Computed values

formula & symmetry & system & method & remark & result \\
\hline
Na2SnS2 & Pnma & (010) surface & r2SCAN+rVV10 & - & surface energy 0.41 J/m² \\
Be$_{2}$Zr$_{3}$B$_{4}$ & P$\bar{6}$2m, No. 189 & - & r2SCAN & - & computed band gap 0.00 eV \\
Sn$_{2}$ZnCdAs$_{4}$(103) slab & I$\bar{4}$, No. 82 & - & r2SCAN+rVV10 & - & surface energy 0.80 J/m² \\
PdPtGe2 & P21/m & - & r2SCAN & - & net moment 0.00 μB per atom \\
ScAl3N4 & Amm2 & - & r2SCAN & - & lattice thermal conductivity along a at 300 K by the Boltzmann equation in r2SCAN 117.43 W/(m K); lattice thermal conductivity along b at 300 K by the Boltzmann equation in r2SCAN 71.88 W/(m K); lattice thermal conductivity along c at 300 K by the Boltzmann equation in r2SCAN 70.18 W/(m K); free path beyond which half of the heat is carried at 300 K by the Boltzmann equation in r2SCAN 88.1 nm; mean lattice thermal conductivity with one isotope of each element at 300 K by the Boltzmann equation in r2SCAN 86.56 W/(m K); share of the heat-carrying phonons' scattering that is by four-phonon collisions at 300 K by the Boltzmann equation in r2SCAN 2.0 % \\
In$_{2}$SiO$_{5}$ & Pnnm, No. 58 & - & G0W0 with spin-orbit coupling & - & computed band gap 4.75 eV \\
Ti5ON4 & I4/m & - & r2SCAN & - & bulk modulus 276 GPa \\
VCs$_{6}$F$_{12}$ & R$\bar{3}$, No. 148 & - & r2SCAN & the magnetic order is undecided & largest atomic moment 0.15 μB; magnetisation 0.02 T; size of the spin polarisation at Fermi level 100 %; lead of parallel spins over the best other order 0.0 meV per magnetic atom \\
SnPd$_{2}$Ba & Pmmn, No. 59 & - & r2SCAN+rVV10 & - & volume 25.4 Å³ per atom \\
Sc5Se4 & I4/m & - & r2SCAN, from the Fermi surface & - & mean plasma frequency 1.93 eV \\
OsAsP & P2/m, No. 10 & - & HSE06 & - & computed band gap 1.15 eV \\
La5AlSi2O13 & P21/m & - & r2SCAN & - & density 5.49 g/cm³; energy above competing phases 3 meV/atom; cohesive energy 6.91 eV/atom \\